DFT results

ordered Hf0.5Zr0.5O2 [Pc], N-on-O substitution complexed with a Ga-on-Hf substitution, atomically ordered alloy, global-minimum geometry for each charge state q by r2SCAN (remark: not checked against measurements) -> relaxation volume (charge state -2, electron reservoir at the VBM) 2.9 Å3, V_rel (q = -2, E_F = CBM) -1.3 Å3, gradient of formation energy against tensile biaxial strain, (001) plane, charge -2, p-type limit (E_F at VBM) -6 meV/%, formation energy change per unit tensile strain under [100] uniaxial stress, q = -2, E_F at the valence band maximum 37 meV/%